Simulation summary

With HSE, we obtain for C on O's site near the interface of amorphous SiO2 on β-Ga2O3(-201) (3.2 Å inside β-phase Ga2O3 from interface #1) (remark: one site in one model; a metastable level; includes a wider rearrangement of the stack; an unsure charge correction; this method missed its lab check) a charge transition level (CTL) +5/+4 with the β-Ga2O3 VBM set to zero of 0.44 eV.